1. diamond-cubic Ge (Fd-3m), Bi_Ge-C_Ge pair, most stable configuration of each charge state: DD-r2SCAN relaxation volume of the defect with charge 0 -6.1 Å³, dE_f/dε for biaxial strain in the (001) plane, tension positive, q = 0 36 meV/%, dE_f/dε for uniaxial stress ∥ [110] (ε > 0 in tension, q = 0, min. over orientations) -19 meV/%, strain sensitivity of the defect formation energy under [110] uniaxial tensile stress, signed maximum over orientations (q = 0) 55 meV/%
2. 3C-SiC (F-43m), S_Si-Vac_Si pair, at the lowest point of the migration energy curve: HSE06 (remark: not checked against measurements) relaxation volume of the defect with charge +1, electron chemical potential at the VBM -9.4 Å³, ΔV_rel (q = +1, E_F = E_C) -9.8 Å³
3. α-Al2O3, Hf_Al-Mg_Al pair, most stable configuration of each charge state: HSEsol (remark: not checked against measurements) relaxation volume of the defect with charge -1, electron chemical potential at the VBM 15.6 Å³, ΔV_rel (q = -1, E_F = E_C) 7.6 Å³
4. CuAu-I ordered InGaAs2 (P-4m2), Cd_Ga defect, alloy with ordered site occupancies, energetically preferred defect structure taken separately for each charge: r²SCAN (remark: not checked against measurements) relaxation volume of the defect with charge -1, electron chemical potential at the VBM 9.8 Å³, ΔV_rel (q = -1, E_F = E_C) -5.5 Å³, ∂E^f/∂ε_biax, (001) plane, tensile ε > 0, q = -1, E_F = VBM -21 meV/%, strain derivative of the defect formation energy, dE_f/dε, for uniaxial tensile stress along [100] (tetragonal cell axes), q = -1, E_F at the VBM -10 meV/%
5. m-HfO2, N_O-Sc_Hf pair, most stable configuration of each charge state: DD-r2SCAN (remark: the spin is unsure; not checked against measurements) relaxation volume of the defect with charge +2, electron chemical potential at the VBM 0.9 Å³, ΔV_rel (q = +2, E_F = E_C) 3.4 Å³, ∂E^f/∂ε_biax, (001) plane, tensile ε > 0, q = +2, E_F = VBM -26 meV/%, formation energy change per unit tensile strain under [100] uniaxial stress, q = +2, E_F at the valence band maximum -18 meV/%
6. cubic ZnS, Ti_Zn defect, most stable configuration of each charge state: HSE06 (remark: not checked against measurements) relaxation volume of the defect with charge 0 7.6 Å³, dE_f/dε for biaxial strain in the (001) plane, tension positive, q = 0 -29 meV/%, formation energy change per unit tensile strain under [110] uniaxial stress, defect charge 0 -15 meV/%
7. cubic CaF2, Ni_i defect, at the lowest point of the migration energy curve: GGA-PBEsol (remark: not checked against measurements) relaxation volume of the defect with charge 0 22.8 Å³
8. zinc-blende GaAs, vanadium at an interstitial site, at the lowest point of the migration energy curve: GGA-PBEsol (remark: the same calculation in r2SCAN missed its lab check) relaxation volume of the defect with charge +2, electron chemical potential at the VBM 11.3 Å³, ΔV_rel (q = +2, E_F = E_C) 45.5 Å³
9. diamond cubic Si (Fd-3m), Se_Si-Te_Si pair, most stable configuration of each charge state: r²SCAN relaxation volume of the defect with charge +2, electron chemical potential at the VBM 19.0 Å³, ΔV_rel (q = +2, E_F = E_C) 13.4 Å³, ∂E^f/∂ε_biax, (001) plane, tensile ε > 0, q = +2, E_F = VBM -146 meV/%, strain derivative of the defect formation energy for uniaxial stress along [110] (tensile strain positive), charge state +2, E_F at the VBM, minimum over defect orientations -106 meV/%, formation energy change per unit tensile strain under [110] uniaxial stress, highest value over orientations, q = +2, E_F at the valence band maximum -30 meV/%
10. sphalerite-type CdTe, Ge_Cd defect, most stable configuration of each charge state: r²SCAN (remark: not checked against measurements) relaxation volume of the defect with charge +1, electron chemical potential at the VBM 3.6 Å³, ΔV_rel (q = +1, E_F = E_C) 16.4 Å³, ∂E^f/∂ε_biax, (001) plane, tensile ε > 0, q = +1, E_F = VBM -6 meV/%, formation energy change per unit tensile strain under [110] uniaxial stress, q = +1, E_F at the valence band maximum -3 meV/%
11. beta-Ga2O3, Fe_Ga-Ge_Ga pair, most stable configuration of each charge state: DD-r2SCAN (remark: not checked against measurements) relaxation volume of the defect with charge +1, electron chemical potential at the VBM 1.0 Å³, ΔV_rel (q = +1, E_F = E_C) 8.2 Å³
12. m-ZrO2, Cl_O-Ta_Zr pair, most stable configuration of each charge state: HSE06 (remark: not checked against measurements) relaxation volume of the defect with charge +1, electron chemical potential at the VBM 2.3 Å³, ΔV_rel (q = +1, E_F = E_C) 1.8 Å³
13. zinc-blende ZnSe (F-43m), Sc_Zn defect, most stable configuration of each charge state: HSE06 (remark: not checked against measurements) relaxation volume of the defect with charge +1, electron chemical potential at the VBM 14.2 Å³, ΔV_rel (q = +1, E_F = E_C) 25.7 Å³, ∂E^f/∂ε_biax, (001) plane, tensile ε > 0, q = +1, E_F = VBM -47 meV/%, formation energy change per unit tensile strain under [110] uniaxial stress, q = +1, E_F at the valence band maximum -23 meV/%
14. zinc-blende InP (F-43m), Au on In's site, in its lowest form at each charge: HSE06 relaxation volume of the defect with charge -1, electron chemical potential at the VBM -8.1 Å³, ΔV_rel (q = -1, E_F = E_C) -22.2 Å³, (dE_f/dε_∥)_min over orientations, (001) biaxial strain, tension positive, q = -1, E_F = E_VBM -36 meV/%, max. slope of formation energy vs. (001) biaxial tensile strain across orientational variants of the defect, q = -1, E_F = VBM 67 meV/%, strain derivative of the defect formation energy for uniaxial stress along [110] (tensile strain positive), charge state -1, E_F at the VBM, minimum over defect orientations -18 meV/%, formation energy change per unit tensile strain under [110] uniaxial stress, highest value over orientations, q = -1, E_F at the valence band maximum 33 meV/%
15. zircon-type HfSiO4, N_O-Vac_O pair, most stable configuration of each charge state: HSE06 (remark: not checked against measurements) relaxation volume of the defect with charge +1, electron chemical potential at the VBM 2.6 Å³, ΔV_rel (q = +1, E_F = E_C) 6.6 Å³, ∂E^f/∂ε_biax, (001) plane, tensile ε > 0, q = +1, E_F = VBM -57 meV/%, strain derivative of the defect formation energy for uniaxial stress along [100] (tensile strain positive), charge state +1, E_F at the VBM, minimum over defect orientations -90 meV/%, formation energy change per unit tensile strain under [100] uniaxial stress, highest value over orientations, q = +1, E_F at the valence band maximum 36 meV/%
16. Cu3Al (Pmmn), C_i-Vac_Cu pair, Cu vacancy at the 4e site, setting with a < b: r²SCAN relaxation volume in a 192-site supercell 4.6 Å³, distance from the point-defect atom to the closest copper atom 1.91 Å, offset of the C atom from the centre of the vacant lattice site 1.69 Å, Bader charge of the C defect atom -1.88 e